Relaxed structures from a DFT study of interstitial N at the threading edge (a-type) dislocation in GaN (P63mc)

They can include metastable forms and reference structures, such as a clean host or a free molecule. Learned potentials proposed many of the starting structures, and made any amorphous part.

The defect in the perfect supercell (Ga336N337, charge +1, net moment 2 μB), relaxed in r2SCAN:
673
Lattice="17.5099 -19.2996 0 20.6935 19.2996 0 0 0 10.3674" pbc="T T T"
Ga 17.488 -17.45 0.008
Ga 15.906 -14.697 0.002
Ga 19.085 -14.684 0.009
Ga 22.283 -14.691 0.007
Ga 17.503 -11.937 0
Ga 20.691 -11.937 0.001
Ga 23.879 -11.94 0
Ga 1.538 -0.901 0.041
Ga 33.411 -0.918 0.001
Ga 36.583 -0.917 0.01
Ga 35.004 1.842 0.002
Ga 3.141 1.874 0.04
Ga 6.396 1.866 0.027
Ga 7.967 4.607 0.002
Ga 19.094 12.861 0
Ga 22.277 12.853 0.002
Ga 17.497 15.62 0.002
Ga 20.679 15.618 0.007
Ga 23.866 15.585 0.028
N 11.141 -11.951 1.947
N 14.324 -11.947 1.949
N 9.553 -9.198 1.944
N 12.736 -9.193 1.945
N 15.918 -9.189 1.947
N 19.102 -9.189 1.949
N 22.286 -9.189 1.95
N 25.469 -9.19 1.949
N 7.966 -6.446 1.942
N 11.148 -6.438 1.942
N 14.33 -6.434 1.944
N 17.513 -6.432 1.946
N 20.696 -6.432 1.947
N 23.878 -6.433 1.948
N 27.06 -6.433 1.948
N 30.243 -6.434 1.949
N 6.376 -3.706 1.919
N 9.561 -3.682 1.937
N 12.743 -3.678 1.942
N 15.924 -3.676 1.944
N 19.106 -3.675 1.945
N 22.287 -3.675 1.946
N 25.469 -3.676 1.947
N 28.65 -3.676 1.948
N 4.783 -0.924 1.937
N 7.989 -0.913 1.919
N 11.158 -0.918 1.941
N 14.336 -0.918 1.943
N 17.516 -0.917 1.944
N 20.696 -0.917 1.945
N 23.877 -0.918 1.946
N 27.058 -0.918 1.947
N 30.239 -0.919 1.949
N 9.555 1.838 1.948
N 12.739 1.839 1.945
N 15.922 1.839 1.945
N 19.104 1.84 1.945
N 22.285 1.839 1.946
N 25.467 1.839 1.946
N 28.649 1.838 1.948
N 11.144 4.595 1.948
N 14.328 4.596 1.946
N 17.511 4.596 1.946
N 20.694 4.596 1.946
N 23.876 4.596 1.946
N 27.058 4.595 1.946
N 30.24 4.595 1.948
N 9.552 7.353 1.95
N 12.735 7.352 1.948
N 15.918 7.352 1.947
N 19.101 7.352 1.947
N 22.284 7.353 1.947
N 25.467 7.352 1.946
N 28.651 7.35 1.946
N 11.143 10.109 1.948
N 14.325 10.109 1.948
N 17.509 10.109 1.949
N 20.692 10.108 1.95
N 23.876 10.109 1.948
N 27.061 10.106 1.945
N 25.47 12.863 1.948
N 17.5 -17.458 1.962
N 15.912 -14.702 1.954
N 19.094 -14.697 1.96
N 22.285 -14.704 1.96
N 17.506 -11.943 1.952
N 20.693 -11.945 1.953
N 23.877 -11.946 1.952
N 31.832 -3.677 1.95
N 1.569 -0.909 1.978
N 33.419 -0.918 1.953
N 36.599 -0.918 1.961
N 6.382 1.847 1.967
N 31.83 1.838 1.95
N 35.012 1.839 1.954
N 3.163 1.851 1.977
N 7.96 4.597 1.955
N 33.423 4.595 1.95
N 15.916 12.866 1.95
N 19.099 12.866 1.953
N 22.283 12.864 1.955
N 17.505 15.623 1.954
N 20.691 15.623 1.96
N 23.875 15.606 1.967
Ga 6.416 -1.866 2.499
Ga 14.318 -15.621 2.592
Ga 17.499 -15.615 2.597
Ga 20.686 -15.602 2.605
Ga 12.732 -12.867 2.587
Ga 15.914 -12.862 2.591
Ga 19.097 -12.854 2.593
Ga 22.285 -12.857 2.593
Ga 11.146 -10.115 2.584
Ga 14.328 -10.109 2.586
Ga 17.51 -10.103 2.588
Ga 20.694 -10.103 2.589
Ga 23.878 -10.104 2.589
Ga 27.062 -10.106 2.588
Ga 9.562 -7.364 2.581
Ga 12.743 -7.356 2.583
Ga 15.923 -7.351 2.585
Ga 25.469 -7.35 2.587
Ga 28.651 -7.352 2.587
Ga 19.105 -7.349 2.586
Ga 22.287 -7.349 2.587
Ga 4.781 -4.607 2.591
Ga 7.979 -4.613 2.573
Ga 11.158 -4.603 2.579
Ga 14.337 -4.597 2.582
Ga 17.517 -4.594 2.584
Ga 20.697 -4.593 2.585
Ga 23.878 -4.594 2.586
Ga 27.059 -4.595 2.587
Ga 30.239 -4.596 2.588
Ga 3.161 -1.85 2.551
Ga 9.578 -1.846 2.573
Ga 12.752 -1.841 2.58
Ga 15.929 -1.838 2.583
Ga 19.108 -1.837 2.584
Ga 22.287 -1.837 2.585
Ga 25.467 -1.838 2.586
Ga 28.647 -1.839 2.587
Ga 31.826 -1.839 2.59
Ga 35.003 -1.84 2.594
Ga 1.572 0.929 2.616
Ga 4.774 0.944 2.551
Ga 7.973 0.92 2.591
Ga 11.154 0.92 2.583
Ga 14.334 0.92 2.583
Ga 17.515 0.92 2.584
Ga 20.695 0.92 2.584
Ga 23.876 0.919 2.585
Ga 27.057 0.919 2.586
Ga 30.237 0.919 2.588
Ga 33.417 0.92 2.591
Ga 36.597 0.922 2.597
Ga 6.371 3.691 2.603
Ga 9.556 3.679 2.588
Ga 12.739 3.678 2.585
Ga 15.921 3.677 2.584
Ga 19.103 3.677 2.584
Ga 22.285 3.676 2.585
Ga 25.466 3.675 2.585
Ga 28.648 3.675 2.586
Ga 31.83 3.676 2.588
Ga 7.962 6.441 2.59
Ga 11.145 6.435 2.587
Ga 14.327 6.434 2.586
Ga 17.51 6.433 2.586
Ga 20.692 6.432 2.586
Ga 23.875 6.431 2.585
Ga 27.059 6.431 2.585
Ga 30.242 6.431 2.586
Ga 12.734 9.191 2.587
Ga 15.916 9.189 2.587
Ga 19.098 9.188 2.587
Ga 22.283 9.187 2.587
Ga 25.468 9.186 2.585
Ga 28.654 9.185 2.584
Ga 14.322 11.946 2.588
Ga 17.504 11.944 2.589
Ga 20.687 11.941 2.591
Ga 23.876 11.941 2.588
Ga 27.064 11.938 2.583
Ga 15.91 14.702 2.59
Ga 19.091 14.7 2.594
Ga 22.273 14.694 2.604
Ga 20.669 17.456 2.606
N 6.454 -1.888 4.433
N 14.322 -15.623 4.544
N 17.504 -15.621 4.55
N 12.734 -12.868 4.54
N 15.917 -12.864 4.543
N 19.099 -12.859 4.545
N 22.285 -12.864 4.547
N 11.148 -10.115 4.537
N 14.329 -10.11 4.539
N 17.511 -10.106 4.54
N 20.695 -10.107 4.542
N 23.878 -10.108 4.542
N 27.06 -10.11 4.541
N 9.563 -7.364 4.532
N 12.743 -7.357 4.535
N 15.924 -7.352 4.537
N 19.105 -7.351 4.539
N 22.287 -7.351 4.54
N 25.469 -7.352 4.54
N 28.651 -7.353 4.54
N 4.78 -4.591 4.548
N 7.984 -4.616 4.526
N 11.16 -4.604 4.531
N 14.337 -4.598 4.535
N 17.517 -4.595 4.537
N 20.697 -4.595 4.538
N 23.878 -4.595 4.539
N 27.059 -4.596 4.54
N 30.241 -4.597 4.541
N 3.176 -1.838 4.522
N 9.582 -1.848 4.525
N 12.753 -1.842 4.532
N 15.928 -1.839 4.535
N 19.107 -1.838 4.537
N 22.287 -1.838 4.537
N 25.467 -1.838 4.538
N 28.648 -1.839 4.54
N 31.828 -1.84 4.542
N 35.009 -1.84 4.546
N 4.771 0.924 4.522
N 7.958 0.912 4.548
N 11.146 0.919 4.537
N 14.33 0.92 4.536
N 17.513 0.92 4.537
N 20.694 0.92 4.537
N 23.876 0.92 4.538
N 27.058 0.919 4.539
N 30.239 0.919 4.541
N 33.421 0.919 4.544
N 36.604 0.921 4.55
N 9.551 3.674 4.542
N 12.735 3.676 4.538
N 15.919 3.677 4.537
N 19.102 3.677 4.537
N 22.284 3.677 4.538
N 25.467 3.677 4.538
N 28.649 3.676 4.539
N 31.832 3.676 4.541
N 7.958 6.433 4.543
N 11.142 6.432 4.54
N 14.326 6.433 4.539
N 17.509 6.434 4.539
N 20.693 6.434 4.539
N 23.875 6.434 4.538
N 27.059 6.433 4.538
N 30.243 6.432 4.539
N 12.733 9.189 4.54
N 15.916 9.19 4.54
N 19.1 9.191 4.54
N 22.285 9.192 4.54
N 25.468 9.19 4.538
N 28.653 9.188 4.537
N 14.324 11.946 4.541
N 17.507 11.947 4.542
N 20.691 11.948 4.544
N 23.878 11.949 4.542
N 27.062 11.945 4.537
N 15.913 14.703 4.543
N 19.097 14.704 4.547
N 20.69 -15.617 4.555
N 1.585 0.922 4.568
N 6.364 3.673 4.557
N 22.285 14.708 4.557
N 20.685 17.461 4.556
Ga 4.842 -0.958 4.855
Ga 17.492 -17.453 5.194
Ga 15.908 -14.699 5.184
Ga 19.09 -14.691 5.184
Ga 22.283 -14.695 5.189
Ga 11.142 -11.952 5.177
Ga 14.323 -11.946 5.18
Ga 17.505 -11.939 5.181
Ga 20.692 -11.94 5.183
Ga 23.879 -11.942 5.182
Ga 9.556 -9.202 5.174
Ga 12.738 -9.194 5.176
Ga 15.919 -9.188 5.178
Ga 19.103 -9.186 5.179
Ga 22.287 -9.186 5.18
Ga 25.47 -9.188 5.179
Ga 7.973 -6.456 5.167
Ga 11.154 -6.443 5.172
Ga 14.334 -6.435 5.175
Ga 17.515 -6.431 5.176
Ga 20.697 -6.431 5.178
Ga 23.878 -6.431 5.178
Ga 27.06 -6.432 5.179
Ga 30.241 -6.434 5.179
Ga 6.397 -3.704 5.15
Ga 9.574 -3.689 5.165
Ga 12.751 -3.679 5.171
Ga 15.928 -3.676 5.174
Ga 19.108 -3.674 5.176
Ga 22.288 -3.674 5.177
Ga 25.468 -3.675 5.178
Ga 28.649 -3.676 5.179
Ga 31.829 -3.677 5.181
Ga 1.578 -0.916 5.186
Ga 7.999 -0.931 5.15
Ga 11.171 -0.92 5.167
Ga 14.343 -0.918 5.173
Ga 17.519 -0.917 5.175
Ga 20.697 -0.918 5.176
Ga 23.877 -0.918 5.177
Ga 27.057 -0.919 5.178
Ga 30.236 -0.919 5.18
Ga 33.414 -0.919 5.182
Ga 36.591 -0.917 5.185
Ga 3.174 1.847 5.186
Ga 6.366 1.834 5.181
Ga 9.56 1.839 5.179
Ga 12.743 1.841 5.175
Ga 15.924 1.84 5.175
Ga 19.105 1.839 5.176
Ga 22.286 1.839 5.176
Ga 25.466 1.838 5.177
Ga 28.647 1.838 5.178
Ga 31.827 1.839 5.181
Ga 35.006 1.841 5.185
Ga 7.965 4.6 5.18
Ga 11.147 4.597 5.178
Ga 14.33 4.597 5.177
Ga 17.512 4.596 5.177
Ga 20.694 4.595 5.177
Ga 23.875 4.594 5.177
Ga 27.057 4.594 5.177
Ga 30.239 4.594 5.178
Ga 33.421 4.595 5.181
Ga 25.467 7.349 5.177
Ga 28.65 7.348 5.177
Ga 9.553 7.355 5.18
Ga 12.736 7.353 5.178
Ga 15.918 7.352 5.178
Ga 19.101 7.351 5.178
Ga 22.284 7.35 5.178
Ga 11.143 10.11 5.179
Ga 14.325 10.108 5.179
Ga 17.507 10.107 5.179
Ga 20.691 10.105 5.179
Ga 23.876 10.105 5.178
Ga 27.061 10.102 5.176
Ga 15.913 12.864 5.181
Ga 19.096 12.862 5.182
Ga 22.283 12.859 5.181
Ga 25.471 12.858 5.179
Ga 17.5 15.621 5.184
Ga 20.682 15.62 5.19
Ga 23.879 15.626 5.181
N 5.212 -1.169 6.768
N 17.484 -17.449 7.146
N 15.904 -14.697 7.137
N 19.068 -14.668 7.136
N 22.281 -14.694 7.145
N 11.141 -11.953 7.13
N 14.321 -11.946 7.132
N 17.498 -11.933 7.134
N 20.691 -11.941 7.137
N 23.879 -11.944 7.136
N 9.557 -9.207 7.127
N 12.736 -9.194 7.129
N 15.916 -9.186 7.13
N 19.102 -9.187 7.133
N 22.287 -9.188 7.133
N 25.47 -9.189 7.133
N 7.977 -6.475 7.12
N 11.152 -6.444 7.126
N 14.332 -6.434 7.128
N 17.514 -6.432 7.13
N 20.696 -6.431 7.131
N 23.879 -6.432 7.131
N 27.061 -6.433 7.132
N 30.242 -6.434 7.132
N 6.421 -3.758 7.113
N 9.576 -3.69 7.121
N 12.75 -3.678 7.125
N 15.927 -3.675 7.127
N 19.107 -3.675 7.129
N 22.288 -3.675 7.13
N 25.469 -3.675 7.131
N 28.649 -3.676 7.132
N 31.83 -3.677 7.134
N 1.487 -0.907 7.144
N 8.058 -0.926 7.113
N 11.19 -0.914 7.12
N 14.347 -0.916 7.126
N 17.52 -0.917 7.128
N 20.698 -0.917 7.129
N 23.877 -0.918 7.13
N 27.057 -0.918 7.131
N 30.234 -0.918 7.132
N 33.406 -0.917 7.135
N 36.561 -0.91 7.137
N 6.353 1.84 7.146
N 9.548 1.837 7.132
N 12.739 1.841 7.128
N 15.922 1.84 7.128
N 19.104 1.84 7.129
N 22.285 1.84 7.129
N 25.466 1.839 7.13
N 28.647 1.839 7.131
N 31.826 1.84 7.133
N 35.003 1.843 7.137
N 3.119 1.921 7.144
N 7.967 4.601 7.134
N 11.144 4.595 7.132
N 14.328 4.596 7.13
N 17.511 4.596 7.13
N 20.694 4.596 7.13
N 23.875 4.596 7.13
N 27.057 4.595 7.13
N 30.239 4.595 7.131
N 33.42 4.596 7.133
N 28.65 7.349 7.13
N 9.553 7.354 7.133
N 12.735 7.352 7.132
N 15.918 7.352 7.131
N 19.101 7.352 7.131
N 22.284 7.353 7.131
N 25.467 7.351 7.13
N 11.143 10.11 7.132
N 14.325 10.108 7.132
N 17.508 10.108 7.133
N 20.691 10.106 7.133
N 23.877 10.109 7.132
N 27.059 10.105 7.129
N 15.914 12.864 7.134
N 19.097 12.863 7.136
N 22.282 12.857 7.134
N 25.467 12.869 7.133
N 17.5 15.622 7.138
N 20.681 15.621 7.146
N 23.867 15.634 7.146
N 4.311 -0.651 7.49
Ga 14.313 -15.619 7.775
Ga 17.489 -15.607 7.781
Ga 20.652 -15.543 7.784
Ga 12.731 -12.868 7.771
Ga 15.911 -12.858 7.774
Ga 19.087 -12.835 7.777
Ga 22.286 -12.847 7.778
Ga 11.149 -10.119 7.768
Ga 14.328 -10.109 7.77
Ga 17.507 -10.097 7.772
Ga 20.694 -10.099 7.773
Ga 23.879 -10.102 7.773
Ga 27.062 -10.105 7.771
Ga 9.572 -7.379 7.766
Ga 12.746 -7.359 7.767
Ga 28.651 -7.352 7.771
Ga 15.924 -7.35 7.769
Ga 19.106 -7.348 7.77
Ga 22.288 -7.348 7.771
Ga 25.469 -7.35 7.771
Ga 8.018 -4.664 7.762
Ga 4.781 -4.599 7.772
Ga 11.171 -4.61 7.763
Ga 14.342 -4.598 7.766
Ga 17.519 -4.594 7.768
Ga 20.698 -4.593 7.769
Ga 23.878 -4.594 7.77
Ga 27.058 -4.595 7.77
Ga 30.238 -4.597 7.772
Ga 6.646 -1.998 7.802
Ga 9.641 -1.854 7.761
Ga 12.771 -1.841 7.766
Ga 15.935 -1.838 7.767
Ga 19.109 -1.837 7.768
Ga 22.287 -1.837 7.769
Ga 25.466 -1.838 7.769
Ga 28.644 -1.839 7.771
Ga 31.818 -1.84 7.774
Ga 34.982 -1.841 7.778
Ga 1.553 0.94 7.789
Ga 7.966 0.916 7.772
Ga 11.155 0.923 7.766
Ga 14.335 0.921 7.766
Ga 17.515 0.921 7.767
Ga 20.695 0.92 7.768
Ga 23.876 0.919 7.769
Ga 27.056 0.919 7.77
Ga 30.235 0.919 7.771
Ga 33.412 0.92 7.775
Ga 36.584 0.927 7.781
Ga 6.381 3.712 7.777
Ga 9.558 3.679 7.773
Ga 12.74 3.679 7.769
Ga 15.921 3.678 7.768
Ga 19.103 3.677 7.768
Ga 22.285 3.676 7.769
Ga 25.466 3.675 7.769
Ga 28.647 3.675 7.77
Ga 31.828 3.677 7.772
Ga 7.964 6.445 7.774
Ga 11.145 6.435 7.771
Ga 14.328 6.434 7.77
Ga 17.51 6.433 7.769
Ga 20.692 6.432 7.769
Ga 23.875 6.431 7.769
Ga 27.058 6.43 7.769
Ga 30.241 6.43 7.769
Ga 12.734 9.19 7.771
Ga 15.916 9.189 7.771
Ga 19.098 9.186 7.771
Ga 22.283 9.187 7.771
Ga 25.467 9.184 7.769
Ga 28.653 9.184 7.767
Ga 14.322 11.945 7.772
Ga 17.502 11.942 7.773
Ga 20.684 11.937 7.774
Ga 23.877 11.939 7.773
Ga 27.063 11.937 7.766
Ga 15.906 14.7 7.774
Ga 19.083 14.695 7.779
Ga 22.259 14.674 7.778
Ga 20.601 17.457 7.785
Ga 2.895 -1.934 7.908
Ga 4.713 1.217 7.909
N 14.321 -15.622 9.729
N 17.503 -15.617 9.734
N 20.682 -15.604 9.737
N 12.733 -12.867 9.724
N 15.916 -12.863 9.727
N 19.097 -12.854 9.73
N 22.284 -12.86 9.731
N 11.146 -10.113 9.721
N 14.329 -10.109 9.723
N 17.51 -10.104 9.725
N 20.694 -10.105 9.726
N 23.878 -10.107 9.726
N 27.061 -10.108 9.724
N 9.56 -7.36 9.719
N 12.742 -7.356 9.719
N 15.923 -7.351 9.721
N 19.105 -7.35 9.723
N 22.287 -7.351 9.723
N 25.469 -7.352 9.724
N 28.651 -7.353 9.724
N 4.77 -4.596 9.72
N 7.973 -4.606 9.711
N 11.155 -4.601 9.716
N 14.335 -4.597 9.719
N 17.516 -4.595 9.72
N 20.697 -4.594 9.722
N 23.878 -4.595 9.722
N 27.059 -4.596 9.723
N 30.24 -4.597 9.725
N 6.374 -1.842 9.7
N 9.569 -1.844 9.711
N 12.747 -1.84 9.718
N 15.926 -1.838 9.719
N 19.106 -1.837 9.72
N 22.287 -1.838 9.721
N 25.467 -1.838 9.722
N 28.647 -1.839 9.724
N 31.827 -1.84 9.726
N 35.004 -1.84 9.731
N 1.581 0.924 9.741
N 7.958 0.924 9.72
N 11.146 0.918 9.719
N 14.33 0.919 9.72
N 17.512 0.92 9.72
N 20.694 0.92 9.721
N 23.876 0.92 9.722
N 27.057 0.919 9.723
N 30.239 0.919 9.725
N 33.42 0.919 9.728
N 36.601 0.92 9.734
N 6.368 3.687 9.73
N 9.551 3.677 9.726
N 12.735 3.676 9.722
N 15.919 3.677 9.721
N 19.102 3.677 9.721
N 22.284 3.677 9.721
N 25.467 3.677 9.722
N 28.649 3.676 9.723
N 31.832 3.676 9.725
N 7.96 6.438 9.727
N 11.142 6.433 9.724
N 14.326 6.433 9.723
N 17.509 6.433 9.722
N 20.692 6.434 9.722
N 23.876 6.434 9.722
N 27.059 6.433 9.722
N 30.243 6.432 9.722
N 12.733 9.19 9.724
N 15.916 9.19 9.724
N 19.099 9.189 9.724
N 22.284 9.191 9.724
N 25.468 9.19 9.722
N 28.653 9.189 9.72
N 14.323 11.946 9.725
N 17.506 11.946 9.726
N 20.688 11.945 9.727
N 23.875 11.947 9.726
N 27.063 11.946 9.72
N 15.911 14.702 9.727
N 19.093 14.702 9.731
N 22.275 14.698 9.73
N 20.669 17.461 9.738
N 3.13 -1.859 9.806
N 4.767 0.975 9.806
Ga 6.374 -3.707 10.348
Ga 4.762 -0.911 10.329
Ga 7.99 -0.909 10.348
Ga 11.141 -11.951 10.362
Ga 14.322 -11.945 10.364
Ga 9.555 -9.2 10.36
Ga 12.737 -9.193 10.36
Ga 15.918 -9.187 10.362
Ga 19.102 -9.185 10.363
Ga 22.287 -9.185 10.364
Ga 25.47 -9.187 10.364
Ga 7.969 -6.45 10.359
Ga 11.152 -6.441 10.357
Ga 14.333 -6.434 10.359
Ga 17.515 -6.431 10.361
Ga 20.696 -6.43 10.362
Ga 23.878 -6.431 10.362
Ga 27.06 -6.432 10.362
Ga 30.241 -6.434 10.363
Ga 9.568 -3.685 10.354
Ga 12.748 -3.679 10.357
Ga 15.927 -3.676 10.359
Ga 19.107 -3.674 10.36
Ga 22.288 -3.674 10.361
Ga 25.468 -3.675 10.362
Ga 28.648 -3.676 10.363
Ga 31.828 -3.677 10.365
Ga 11.164 -0.919 10.358
Ga 14.34 -0.918 10.359
Ga 17.518 -0.917 10.359
Ga 20.697 -0.917 10.36
Ga 23.877 -0.918 10.361
Ga 27.056 -0.919 10.362
Ga 30.235 -0.919 10.364
Ga 9.563 1.842 10.361
Ga 12.743 1.84 10.359
Ga 15.924 1.84 10.359
Ga 19.105 1.839 10.36
Ga 22.285 1.839 10.36
Ga 25.466 1.838 10.361
Ga 28.647 1.838 10.362
Ga 31.826 1.839 10.365
Ga 11.148 4.598 10.363
Ga 14.33 4.596 10.361
Ga 17.512 4.595 10.36
Ga 20.694 4.595 10.36
Ga 23.875 4.594 10.361
Ga 27.057 4.594 10.361
Ga 30.239 4.594 10.362
Ga 33.42 4.596 10.365
Ga 22.284 7.35 10.361
Ga 25.467 7.349 10.361
Ga 28.651 7.349 10.36
Ga 9.555 7.357 10.364
Ga 12.736 7.353 10.362
Ga 15.918 7.352 10.362
Ga 19.1 7.35 10.362
Ga 11.143 10.111 10.363
Ga 14.324 10.108 10.363
Ga 17.507 10.106 10.364
Ga 20.69 10.103 10.364
Ga 23.875 10.103 10.363
Ga 27.061 10.102 10.36
Ga 15.912 12.864 10.365
Ga 25.47 12.854 10.362
